First-principles data

When WRu2Os (Cmcm) is calculated with DFT-r2SCAN, the root-mean-square Fermi velocity is 4.40 10⁵ m/s, the plasma frequency along a is 4.86 eV, the plasma frequency along b is 4.91 eV and the plasma frequency along c is 7.01 eV.